r2SCAN meta-GGA predicts that Sr2Au3Ga (space group Pmm2, #25) has a lowest optical phonon at the zone centre (negative if imaginary) of 50.11 cm⁻¹.
DFT (PBEsol) predicts that Y2ZnGeO6 (space group R-3) has a lowest optical phonon at the zone centre (negative if imaginary) of 97.41 cm⁻¹, a mean electronic relative permittivity of 4.663, a long-wavelength refractive index (mean over directions) of 2.159 and a birefringence (extraordinary less ordinary index) of -0.076.
r2SCAN meta-GGA predicts that Ca4BiTe2Br (space group I4/mmm, #139) (at 1 GPa) has a lowest optical phonon at the zone centre (negative if imaginary) of 53.14 cm⁻¹.
PBE0 predicts that Mg2Zn3SSe4 (space group R3m, #160) has a lowest optical phonon at the zone centre (negative if imaginary) of 37.51 cm⁻¹.
HSE06 hybrid DFT predicts that Ba2Rh (space group P-3m1, #164) has a lowest optical phonon at the zone centre (negative if imaginary) of 34.30 cm⁻¹.
DFT (PBEsol) gives Al2TeSe4 (space group I4/m, #87) a lowest optical phonon at the zone centre (negative if imaginary) of 92.54 cm⁻¹, a mean electronic relative permittivity of 9.559, a long-wavelength refractive index (mean over directions) of 3.092 and a birefringence (extraordinary less ordinary index) of -0.688.
N12 predicts that PbS2 (space group I4/mcm, #140) has a lowest optical phonon at the zone centre (negative if imaginary) of 42.63 cm⁻¹.
DFT (PBEsol) predicts that KICl (space group Cm, #8) has a lowest optical phonon at the zone centre (negative if imaginary) of 10.69 cm⁻¹, a mean electronic relative permittivity of 3.320 and a long-wavelength refractive index (mean over directions) of 1.822.